When a vacuum-separated ZrO₂ (210) slab containing 12 cation planes and constructed from the antipolar orthorhombic structure (space group Pbca) (hkl relative to a 10.1 Å × 5.3 Å × 5.1 Å cell, unpassivated) is calculated with r2SCAN+rVV10 (remark: not checked against measurements; the k-mesh can miss a band edge), the two-surface average ionization energy (IE) is 5.89 eV, the mean electron affinity of the two faces is 1.91 eV and the computed Eg (counting any surface states) is 3.97 eV. When an N atom (in C4H13N2Si; bonded to 2 C and Si, and to Hf of the surface) of reacted SiH(NMe2)3 (split into C4H13N2Si (on Hf and O) and C2H6N (on Hf)) on bare monoclinic HfO2(001) (coverage 0.95 per nm²) is calculated with r2SCAN+rVV10 (remark: the surface is metastable, as it has a lower form; other products may be lower), the bond distance R(N–C) is 1.49 Å, the bond distance R(N–Si) is 1.82 Å, the bond length between adsorbate N and surface Hf is 2.39 Å and the Δz above the uppermost heavy atom of the adsorbate-free surface is 1.5 Å. When perovskite-type SrTiO₃ in which calcium replaces 1 of the strontium atoms and hafnium replaces 1 of the titanium atoms in 8 formula units (one SQS supercell relaxed to zero stress, P1 symmetry) is calculated with r2SCAN+rVV10 (remark: not checked against measurements), the oxygen character of the valence-band-edge states is 0.98, the fractional contribution of titanium to the conduction band edge is 0.92 and the fractional contribution of oxygen to the conduction band edge is 0.05. When the reaction Ni(CH3CH(CH2)CH3)Cl* → Ni(CH3C(CH2)CH3)Cl* + H* on Al-terminated Ni2Al3(10-11) is calculated with r2SCAN+rVV10//rev-vdW-DF2 (remark: this method puts whole depositions too far uphill), the reaction energy for separately adsorbed reactants and products is -0.15 eV. We ran HSE06-D3(BJ)//r2SCAN+rVV10 on the reaction O-H* + (O)2Si(OEt)2* → (O)3Si(OEt)* + EtOH (later ligand exchange; following O-H* + Si(OEt)4 → O-Si(OEt)3* + EtOH and then O-H* + O-Si(OEt)3* → (O)2Si(OEt)2* + EtOH; the grafted Si is bonded to two O of the surface) on hydroxylated α-Al₂O₃(0001) with 15.3 bridging OH per nm² (A_cell = 1.37 nm²) (remark: not checked against measurements) and found that its energy of reaction including desorption of the gaseous product is 1.01 eV, its reaction energy to the separated products, at the best site found is 0.90 eV, its ΔEr to the adsorbed state, before desorption is 0.53 eV and its energy required to desorb the gaseous product is 0.49 eV. We ran r²SCAN on tetragonal Pt₂Si (diplatinum silicide) [#139] ([001] tensile deformation with full transverse and shear relaxation) (remark: past the first instability in r2SCAN) and found that its bond length d of the most stretched Pt–Pt pair at a tensile strain of 47.5% is 4.395 Å. When substitutional Se on the O site (Se_O) in wurtzite beryllium oxide is calculated with HSE06 (remark: a further charge may be stable; the carriers may be the host's own; a charge may not be stable), the maximum stable charge state, q_max is 6 e. We ran HSE06 on r2SCAN geometries on an O atom (neighbours Zn at 1.83 Å (which has 3 O), In at 2.19 Å (6 O), In at 2.25 Å (5 O); 2.84 Å from the defect) at an O vacancy (charge +1; the missing O was bonded to 2 In, 1 Ga and 1 Zn; nearest metals Zn at 1.9 Å, Ga at 2.0 Å, In at 2.5 Å, In at 2.7 Å and Ga at 3.2 Å) in amorphous In-Ga-Zn oxide (In:Ga:Zn = 4:1:1) (remark: a learned potential made the glass; the structure isn't a minimum in HSE06; this form is never the stable one in HSE06) and found that its s-channel spin population in the atom's projector augmented-wave sphere is 0.003 electrons and its p-electron spin moment of the atom within its PAW sphere is 0.057 electrons. When a Si dangling bond (backed by three Si, a centre of the Pb family) with added S near the interface of interface model 3 of SiO₂ on Si(001) (z = 0.9 Å into Si, with z = 0 at interface 1) is calculated with HSE06 (remark: one site in one model; one charge is only metastable; a lower structure may be missing; the passivant also bonds to other atoms; its rebonding leaves an atom further out short of a bond; this method missed its lab check), the 0/-1 trap level above the silicon valence band edge is 1.14 eV. We ran r2SCAN-D4//ωB97X-D3(BJ) on the gas-phase oxidative addition Pt(CH3)2(cod) + H2S → PtH(CH3)2(cod)(SH) (cod: 1,5-cyclooctadiene) (remark: the same calculation in ωB97M-V missed its lab check on activation energies; part of the path wasn't followed, so the barrier may be higher) and found that its ΔH‡ (298 K, singlet path, vs. separated reactants) is 81.0 kJ mol⁻¹. We ran LAK on r2SCAN geometries on an O atom (bonded to 4 In at 2.08 to 2.25 Å) in amorphous oxide of In and Zn in the atomic ratio 2:1 (sample 8, generated by quenching, no defect introduced) (remark: such values missed their lab check; a learned potential made the glass) and found that its nuclear quadrupole coupling constant C_Q of ¹⁷O is -1.72 MHz. We ran PBEsol ΔSCF on r2SCAN+rVV10 geometries on a surface Ti atom (bonded to 5 N and H; 0.2 Å below the adsorbate-free surface's top heavy atom) beside the adsorbed product of the step Ta(NtBu)(NEt2)3 → Ta(NtBu)(NEt2)2* + NEt2* on pristine TiN(100) (adsorbed at an areal density of 0.86/nm²) (remark: its lab check passed, but had no case like this; its calibration, in a metal, may not carry over; the product may have lower forms) and found that its Ti 2p3/2 BE (vs. EF, one-point calibration to experiment) is 454.71 eV.